Calculated properties

r2SCAN+rVV10 predicts that one CO2 molecule in amorphous organosilicate dielectric (SiCOH) with a CH2 bridge fraction of 0.25 (model composition Si32C16O48H32) (at one cell's lowest site, centred 3.02 Å from the nearest atom of the undisturbed glass, closest contact O to H 2.64 Å, at rest) (remark: the glass is a bond-switching model) has an ω_harm of the guest (highest mode, fixed host) of 2410 cm⁻¹, a 2nd largest harmonic wavenumber of the guest species with the host immobilized of 1350 cm⁻¹, a 3rd highest harmonic eigenfrequency of the guest with the glass immobilised of 640 cm⁻¹, a guest harm. vib. freq. (4th highest, glass fixed) of 640 cm⁻¹, a guest harm. vib. freq. (5th highest, glass fixed) of 90 cm⁻¹ and a guest harm. vib. freq. (6th highest, glass fixed) of 70 cm⁻¹.
hybrid DFT (HSE06) predicts that oxygen vacancy with incorporated nitrogen near the interface between amorphous Al2O3 and the amorphous InGaZnO4 beneath it (0.4 Å into the amorphous Al2O3 from interface 2) (remark: one site in one model; this method missed its lab check) has a Fermi contact coupling of 14N at the atom carrying the most spin, charge state +2 of 26.9 MHz.
rev-vdW-DF2//r2SCAN+rVV10 predicts that the reaction O-H* + AlCl3 → O-AlCl2* + HCl on non-crystalline SiO2 with 4.1 surface OH groups per square nanometer (1.45 nm² cell) (remark: not checked against measurements; one patch of a glass that a learned potential made; the slab has a lower form) has a final-state energy with products adsorbed, relative to reactants at infinite separation of -0.99 eV, a reaction energy from the separated reactants to the separated products of -0.70 eV and an energy of desorption of the volatile product of 0.29 eV.
DFT (PBEsol) predicts that the band of the rock of NH2 bonded to Si (7 modes per cell) at the reacting site before the step N-H* + MoF6 → N-MoF5* + HF on β-Si3N4(0001) covered with NH2 (6.0 nm⁻²) and NH (6.0 nm⁻²) (1.5 nm² cell) (remark: not checked against measurements) has an IR band intensity per simulation cell (electric field along the surface normal) of 9.2 km/mol.
ωB97M-V/SMD//B3LYP-D4 with no outer waters gives aqueous [Ni(C3H4N2)(OH)(H2O)4]⁺ (octahedral, triplet, ligand bound by 1 ring N, protonated at ring N; ligand, in any protonation state: pyrazole) a Ni–ligand Wiberg bond order (ring N donor) of 0.22, a Wiberg bond index (WBI) between Ni and the hydroxo ligand of 0.27, a lowest Wiberg index between nickel and an aqua ligand of 0.13 and a largest Ni–water Wiberg bond order of 0.14.
DFT (PBEsol) gives adsorbed W cluster of size n = 6 on Cu(111) (unreacted with the surface) (remark: the same calculation in r2SCAN+rVV10 missed its lab check; a larger cell may hold a lower, longer shape; rests on an intact structure that is metastable against reacting with the surface) an energy of the heaped or upright form less the flat-lying form of -0.52 eV.
DFT (r2SCAN) gives a Si dangling bond (backed by two Si and one O) with added F near the interface of HfO2/nitrided SiO2 on Si(001) (0.4 Å into the Si from interface 1, the upper (001) face of Si against SiO2) (remark: one site in one model; the site was built around H, so may be tight; a lower structure may be missing; not checked against measurements) a binding energy referenced to interstitial fluorine 6.5 Å inside the silicon (positive when bound, Fermi level at the silicon valence band edge) of 2.97 eV, an E_bind w.r.t. interstitial F lying 6.5 Å into the Si (mid-gap Fermi energy in Si, positive for exothermic binding) of 3.35 eV and an E_b (relative to F_i at 6.5 Å depth in Si, E_F = E_C of Si, positive if bound) of 3.46 eV.
r2SCAN-D4/SMD//B3LYP-D4 with no outer waters and a literature proton hydration energy predicts that the aqueous equilibrium [Bi(C3H4N2)(H2O)7]³⁺ ⇌ [Bi(C3H4N2)(OH)(H2O)5]²⁺ + H2O + H⁺ (ligand, in any protonation state: imidazole) (remark: the same calculation in ωB97M-V/SMD missed its lab check; the method's mean absolute error on like measurements is 4.0 log units) has an acid ionization constant (pK_a) at 25 °C of 0.1.
r2SCAN+rVV10 gives a surface Hf atom (bonded to 6 O, and to O of the adsorbate; 1.6 Å below the adsorbate-free surface's top heavy atom) beside the adsorbed product of the step O-Hf(MeCp)2(OMe)* + H2O → O-Hf(MeCp)2(OH)* + MeOH (earlier: Hf(MeCp)2Me(OMe) binds at O-H and loses Me as CH4) on hydroxylated m-HfO2(-111) slab with 2.3 singly coordinated and 2.3 bridge-bonded OH groups per nm² of surface (coverage 0.76 per nm²) (remark: the product may have lower forms) a smallest bond length d(Hf–O) of 2.06 Å, a longest Hf–O bond of 2.32 Å and a bond length between surface Hf and adsorbate O of 2.20 Å.
DFT (r2SCAN) predicts that an O atom (bonded to 2 In and 1 Ga; to 2 In and 2 Ga without the defect; 2.69 Å from the defect) at interstitial H (charge +1; as a hydroxyl; nearest metals Ga at 2.3 Å, In at 2.5 Å, Ga at 2.7 Å, Ga at 2.8 Å and In at 3.1 Å) in indium gallium oxide (amorphous, 1 In per 2 Ga) (remark: not checked against measurements; a learned potential made the glass; without the cell's charged background, about 0.2 eV higher per unit of positive charge; with the core hole its sign may differ) has a ΔE_B(O 1s, initial state) with respect to the pristine-film O average of -0.55 eV and a defect-induced initial-state shift in the O 1s binding energy of the same atom of -0.04 eV.
hybrid DFT (HSE06) gives interstitial oxygen near the interface between amorphous Al2O3 and the underlying amorphous InGaZn4O7 (0.3 Å into the amorphous Al2O3 from interface 2, bonded to 1 Al + 1 O at charge 0, bonded to 2 Al + 1 Ga at charge -2) (remark: one site in one model; not converged with the cell's size; this method missed its lab check; includes rebonding) a configuration-coordinate difference ΔQ between the 0 and -2 charge states of 14.2 amu^½ Å.
r2SCAN+rVV10 predicts that a C atom (bonded to 3 H and Pt) of intact adsorbed Pt(MeCp)Me3 on adsorbate-free Mo (110) facet (coverage 0.89 per nm²) (remark: partly dissociated, with a bond stretched by over 18%) has a bond length d(C-H) of 1.09 Å, a bond length d(C-Pt) of 2.11 Å and a height z (z = 0 at the top heavy atom of the adsorbate-free surface) of 3.8 Å.
DFT (r2SCAN) gives an O atom (neighbours Ga at 1.91 Å (which has 4 O), In at 2.14 Å (5 O), In at 2.25 Å (6 O), In at 2.38 Å (5 O); 2.7 Å from the defect) at an O vacancy holding one H (charge +1; as H on metal; the missing O was bonded to 2 In and 1 Ga; nearest metals Ga at 1.8 Å, In at 2.3 Å, In at 2.4 Å, Ga at 3.3 Å and In at 3.4 Å) in InGaZnO4 in a low-density amorphous state at 5.24 g/cm³ (remark: such values missed their lab check; a learned potential made the glass) an oxygen-17 quadrupolar coupling C_Q of 3.48 MHz and an electric-field-gradient (EFG) asymmetry η of 0.67.
ωB97M-V//ωB97X-D3(BJ) gives the gas-phase dissociation TiF2(NH3)⁺ → TiF2⁺ + NH3 (remark: not checked against measurements) an energy of dissociation at 0 K of 2.61 eV.
RPBE//rev-vdW-DF2 predicts that CH3NH2 on Si-terminated tetragonal MoSi2(112) (remark: the same calculation in rev-vdW-DF2 missed its lab check on binding energies) has a free energy of adsorption with harmonic vibrational contributions at 200 °C and 10 Pa of 0.53 eV, a free energy of adsorption with harmonic vibrational contributions at 300 °C and 10 Pa of 0.78 eV and a free energy of adsorption with harmonic vibrational contributions at 400 °C and 10 Pa of 1.02 eV.
r2SCAN+rVV10//rev-vdW-DF2 predicts that Al(CH3CH(CH2)CH3)Cl* decomposition to Al(CH3CH(CH2)CH3)* + Cl* on the aluminum-terminated (110) surface of Al3Ti (remark: this method puts whole depositions too far uphill) has a reaction energy relative to isolated adsorbed species, without coadsorbate interactions of 0.25 eV.